{"formula": "FeAl(BO3)2", "sg": "No. 155", "xc": "r2SCAN+U", "shear modulus of elasticity [GPa]": 124, "Young modulus [GPa]": 311}
{"formula": "NaH", "sg": "F-43m", "xc": "DFT (r2SCAN)", "shear modulus of elasticity [GPa]": 7, "Young modulus [GPa]": 18}
{"formula": "MgNiMnF6", "sg": "No. 33", "xc": "r2SCAN+U", "shear modulus of elasticity [GPa]": 40, "Young modulus [GPa]": 105}
{"formula": "W4ReN3", "sg": "No. 156", "xc": "DFT (r2SCAN)", "shear modulus of elasticity [GPa]": 203, "Young modulus [GPa]": 519}
{"formula": "InSn2Bi", "sg": "No. 59", "xc": "r2SCAN+rVV10", "shear modulus of elasticity [GPa]": 25, "Young modulus [GPa]": 64}
{"formula": "Li4W3O8", "sg": "No. 160", "xc": "DFT (PBEsol)", "shear modulus of elasticity [GPa]": 82, "Young modulus [GPa]": 205}
{"formula": "MgSiTe3", "sg": "R-3", "xc": "r2SCAN+rVV10", "shear modulus of elasticity [GPa]": 7, "Young modulus [GPa]": 19}
{"formula": "TiPd5Au2", "sg": "No. 123", "xc": "DFT (r2SCAN)", "shear modulus of elasticity [GPa]": 56, "Young modulus [GPa]": 152}
{"formula": "MgZn3Se4", "sg": "No. 121", "xc": "DFT (r2SCAN)", "shear modulus of elasticity [GPa]": 26, "Young modulus [GPa]": 68}
{"formula": "RbNaMgCl4", "sg": "P21/c", "xc": "DFT (r2SCAN)", "shear modulus of elasticity [GPa]": 12, "Young modulus [GPa]": 32}
{"formula": "CsBiSc2O6", "sg": "No. 148", "xc": "DFT (r2SCAN)", "shear modulus of elasticity [GPa]": 24, "Young modulus [GPa]": 62}
{"formula": "PbGeTe2", "sg": "No. 160", "xc": "DFT (r2SCAN)", "shear modulus of elasticity [GPa]": 17, "Young modulus [GPa]": 43}
{"formula": "Be4O3(SeO4)", "sg": "No. 1", "xc": "DFT (r2SCAN)", "shear modulus of elasticity [GPa]": 54, "Young modulus [GPa]": 132}
{"formula": "Zn3Al2Si7Se4", "sg": "No. 115", "xc": "DFT (r2SCAN)", "shear modulus of elasticity [GPa]": 43, "Young modulus [GPa]": 108}
{"formula": "TlAlW2O8", "sg": "P-3m1", "xc": "r2SCAN+rVV10", "shear modulus of elasticity [GPa]": 31, "Young modulus [GPa]": 78}
{"formula": "BeRh2O4", "sg": "No. 227", "xc": "DFT (r2SCAN)", "shear modulus of elasticity [GPa]": 105, "Young modulus [GPa]": 272}
{"formula": "LiBiS2", "sg": "No. 141", "xc": "DFT (r2SCAN)", "shear modulus of elasticity [GPa]": 36, "Young modulus [GPa]": 87}
{"formula": "Ba3Y2O6", "sg": "No. 139", "xc": "DFT (r2SCAN)", "shear modulus of elasticity [GPa]": 37, "Young modulus [GPa]": 99}
{"formula": "PbBi2Si3O9(TeO3)", "sg": "No. 198", "xc": "DFT (r2SCAN)", "shear modulus of elasticity [GPa]": 52, "Young modulus [GPa]": 123}
{"formula": "MgThSe3", "sg": "No. 63", "xc": "DFT (r2SCAN)", "shear modulus of elasticity [GPa]": 35, "Young modulus [GPa]": 91}
{"formula": "MgSb2S4", "sg": "No. 62", "xc": "r2SCAN+rVV10", "shear modulus of elasticity [GPa]": 23, "Young modulus [GPa]": 57}
{"formula": "MgCoGa2", "sg": "No. 139", "xc": "r2SCAN+rVV10", "shear modulus of elasticity [GPa]": 56, "Young modulus [GPa]": 139}
{"formula": "H-LaBO3", "sg": "No. 11", "xc": "DFT (r2SCAN)", "shear modulus of elasticity [GPa]": 45, "Young modulus [GPa]": 119}
{"formula": "V7Fe17Ga4Al4", "sg": "No. 139", "xc": "DFT (r2SCAN)", "shear modulus of elasticity [GPa]": 98, "Young modulus [GPa]": 242}
{"formula": "TbNi2Al3", "sg": "No. 191", "xc": "DFT (r2SCAN)", "shear modulus of elasticity [GPa]": 84, "Young modulus [GPa]": 205}
{"formula": "LiYMgWN4", "sg": "No. 14", "xc": "DFT (r2SCAN)", "shear modulus of elasticity [GPa]": 36, "Young modulus [GPa]": 95}
{"formula": "Ni2Be", "sg": "No. 139", "xc": "DFT (r2SCAN)", "shear modulus of elasticity [GPa]": 106, "Young modulus [GPa]": 272}
{"formula": "K2Ti4O9", "sg": "No. 11", "xc": "r2SCAN+U", "shear modulus of elasticity [GPa]": 27, "Young modulus [GPa]": 72}
{"formula": "CdSiO3", "sg": "No. 88", "xc": "DFT (r2SCAN)", "shear modulus of elasticity [GPa]": 68, "Young modulus [GPa]": 179}
{"formula": "ZnGa4ON4", "sg": "No. 160", "xc": "DFT (r2SCAN)", "shear modulus of elasticity [GPa]": 95, "Young modulus [GPa]": 244}
{"formula": "AgHgCdInS4", "sg": "I-4", "xc": "r2SCAN+rVV10", "shear modulus of elasticity [GPa]": 14, "Young modulus [GPa]": 40}
{"formula": "KZr5N6", "sg": "No. 164", "xc": "DFT (r2SCAN)", "shear modulus of elasticity [GPa]": 106, "Young modulus [GPa]": 267}